Compound  Space group  Functional  Calculated energy gap [eV]
monoclinic ZrNbS$_{4}$  P2/m  optB88-vdW  0.00